First-principles data

Task: estimate the PET-OMAD-S (machine-learned potential) result for AlLaGe (I4_1md, No. 109).
Answer: VRH shear modulus G 40.97 GPa, E_VRH 103.6 GPa, elastic stiffness c11 106.2 GPa, elastic stiffness c12 50.23 GPa, elastic stiffness c13 53.40 GPa and elastic stiffness c33 139.1 GPa

Task: estimate the r2SCAN meta-GGA result for CdZnBa3Sb4 (Cm, No. 8).
Answer: volume 34.7 A^3/atom

Task: estimate the optPBE-vdW result for LuKO2 (P6_3/mmc, No. 194) (remark: without LO-TO splitting).
Answer: highest Γ-point phonon frequency 493 cm⁻¹

Q: What does PET-OMAD-S (machine-learned potential) give for SnZn2In (Fm-3m, No. 225)?
A: The ΔEf is 0.14 eV/atom.

Q: What does vdW-DF2 give for BaSrSi (F-43m) (remark: doubtful: the gap is so narrow that the bands may be inverted)?
A: The conduction-band effective mass is 1.35 m0.

Task: estimate the MACE-MPA-0 (machine-learned potential) result for LaSnN (P4/nmm).
Answer: ΔEf -0.78 eV/atom

Task: estimate the DFT-LDA result for Hg2MgSe2Te (Imm2, No. 44) (remark: doubtful: it includes the strain energy of another functional's geometry).
Answer: ΔEf -0.44 eV/atom

Task: estimate the HSE06+D3(BJ) result for Hg3Ga3S3Te2Se (P31m).
Answer: volume 23.9 A^3/atom